Calculated properties

gas-phase ion-pair dissociation e⁻ + InBrI → InBr⁺ + I⁻ + e⁻
functional: B2GP-PLYP-D3(BJ)//ωB97X-D3(BJ)
remark: not checked against measurements
thermodynamic energy threshold E$_{thr}$ at 0 K: 7.21 eV